Simulation summary

We ran r²SCAN on oxygen vacancy with incorporated nitrogen near the interface between amorphous Al₂O₃ and the amorphous InGaZnO₄ beneath it (a-Al₂O₃ side of interface 1, d = 0.6 Å) (remark: one site in one model; one charge is only metastable; the passivant doesn't stay bonded at the defect; the defect moves or rebonds away from this site; includes a wider rearrangement of the stack; its depth differs with its charge; the same calculation in HSE06 missed its lab check) and found that its +4/+3 trap level above the valence band edge of amorphous InGaZnO₄ is 1.82 eV. When oxygen vacancy with incorporated nitrogen near the interface between amorphous SiO₂ and the amorphous InGaZnO₄ beneath it (a-SiO₂ side of interface 1, d = 0.3 Å) is calculated with r²SCAN (remark: one site in one model; a metastable level in HSE06; the defect moves or rebonds away from this site; a nearby site is lower; a lower state of another sort isn't counted; includes a wider rearrangement of the stack; an unsure charge correction; its depth differs with its charge; the same calculation in HSE06 missed its lab check), the +4/+3 trap level above the valence band edge of amorphous InGaZnO₄ is 0.35 eV. When O-site C near the a-HfO₂/a-InGaZnO₄ interface (a-InGaZnO₄ side of interface 1, d = 3.1 Å) is calculated with HSE (remark: one site in one model; one charge is only metastable; includes a wider rearrangement of the stack; this method missed its lab check), the 0/-1 trap level above the valence band edge of amorphous InGaZnO₄ is 3.69 eV.